Calculated properties

Al4C2SSe in I-4 by HSE06 hybrid DFT -> theoretical smallest direct gap 2.295 eV, hole effective mass (harmonic mean over directions) 0.449 mₑ
zinc-blende CdTe in F-43m, -1% biaxial strain in the (110) plane by HSE06 hybrid DFT -> theoretical smallest direct gap 1.509 eV; vs lab value: unstrained CdTe (zinc blende, F-43m): band gap 1.5 eV